Calculated properties

Within PBE0@PBE, Ag<sub>6</sub>STeI<sub>2</sub> [C2] is found to have a calculated band gap of 1.95 eV.

Within SCAN, V<sub>2</sub>O<sub>2</sub>Te [I4<sub>1</sub>md] (remark: doubtful: it includes the strain energy of another functional's geometry) is found to have a formation energy per atom of -1.61 eV per atom.

TiMo<sub>6</sub> [Fmmm] ((010) biaxial strain, ε<sub>∥</sub> = -2.4%, ε<sub>⊥</sub> = 0) was studied in PBEsol, where its average nearest-neighbor distance equals 2.632 Å, its minimum first-shell coordination distance d<sub>min</sub> of Mo equals 2.623 Å and its longest Mo bond length in the first coordination shell equals 2.702 Å.

Within r2SCAN+D4, GaAlAs<sub>2</sub> [P3m1] is found to have a calculated smallest direct gap of 1.252 eV.